Computed values

Sn3SiGe3C3 (Cm, no. 8) by HSE06 (remark: doubtful: the cell and its end members may not have kept one structure) → mixing enthalpy with respect to Cm Sn3Si4C3 and Cm Sn3Ge4C3 51.88 meV per atom
Sn3Si3GeC3 (Cm, no. 8) by PBEsol (remark: doubtful: the cell and its end members may not have kept one structure) → mixing enthalpy with respect to Cm Sn3Si4C3 and Cm Sn3Ge4C3 39.60 meV per atom